{"compound": "tetragonal PtZn8", "space_group": "I4/mmm, #139", "system": "keeping the PtAu8 lattice", "method": "r2SCAN", "electronic density of states near the Fermi level (within about 0.2 eV) [states/eV per atom]": 0.334, "stiffness matrix element C11 [GPa]": -23.20, "stiffness matrix element C12 [GPa]": 76.96, "stiffness matrix element C13 [GPa]": 7.28, "stiffness matrix element C33 [GPa]": 40.65, "stiffness matrix element C44 [GPa]": -55.14}
{"compound": "TiNbN2", "space_group": "P4/mmm", "system": "+1.6% biaxial strain in the (001) plane", "method": "r2SCAN", "volume [Å3/atom]": 10.4}
{"compound": "rhombohedral AlAs2Ga3P2", "space_group": "R3m, #160", "method": "PET-OMAD-S (machine-learned potential)", "formation energy per atom [eV per atom]": -0.38}
{"compound": "orthorhombic CrPRu", "space_group": "Pnma, #62", "system": "(001)-plane biaxial strain: +2.4%, cell clamped out of plane", "method": "HLE16", "calculated energy band gap [eV]": 0.00}
{"compound": "trigonal C4MoSiW2", "space_group": "P3m1, #156", "system": "P3m1 chemical order, 10% hetero-pairs", "method": "OFR2", "remark": "doubtful: it includes the strain energy of another functional's geometry", "formation energy per atom [eV per atom]": 0.30}
{"compound": "monoclinic Ag2BiO6P", "space_group": "C2/m, #12", "system": "keeping the Ag2VPO6 lattice", "method": "r2SCAN", "calculated E_g^dir [eV]": 0.589}
{"compound": "orthorhombic Mo4TaTi", "space_group": "Cmmm, #65", "method": "PET-OMat-S (machine-learned potential)", "remark": "without LO-TO splitting", "highest phonon wavenumber at q = 0 (without LO–TO splitting) [cm-1]": 261}
{"compound": "Mg3CdZn3O7", "space_group": "R3m", "system": "+1.2% biaxial strain in the (0001) plane", "method": "r2SCAN", "CBM effective mass [mₑ]": 0.29}